Simulation summary

formula & space group & system & functional & remark & result \\
\hline
SiN adsorbed on Si-terminated MnP-type RhSi(011) (axes b < a < c) & - & - & rev-vdW-DF2 & - & adsorbate net charge from Bader charge analysis -0.65 e; ΔΦ_ads at an area of 1.58 nm² per adsorbate 0.07 eV; highest harmonic vibrational frequency of the adsorbate 815 cm^-1 \\
monoclinic HfO2 & P21/c & vanadium (V, which isn't a vacancy) on Hf's site, in its lowest form at each charge & DFT-HSE06 & not checked against measurements & lowest principal value of the defect elastic dipole, q = +1, Fermi energy at the valence-band maximum (expansion positive) -14.9 eV; P2 (principal elastic dipole components ordered P1 ≤ P2 ≤ P3, positive = expansive), q = +1, EF = E_VBM -6.1 eV; largest eigenvalue of the defect force-dipole tensor at charge +1, with the Fermi level at the valence band edge (positive when the defect expands the lattice) 3.4 eV \\
gas-phase dissociative electron attachment e⁻ + BH2(OEt) → BH(OEt)⁻ + H & - & - & PBE0-D3(BJ)//ωB97X-D3(BJ) & not checked against measurements & minimum energy thermochemically required for the reaction at 0 K 4.27 eV \\
Hf0.5Zr0.5O2:Al (Pca2₁, 6.25% cation-site substitution, 1.56% of O sites vacant for charge balance) & - & (111) film, -1% biaxial strain, Hf15Zr15Al2O63 SQS cell, homogeneous polarization switching via the tetragonal phase & HSE06 on r²SCAN+rVV10 geometries & not checked against measurements; the tetragonal structure is distorted & activation barrier for ferroelectric switching 34.3 meV per formula unit \\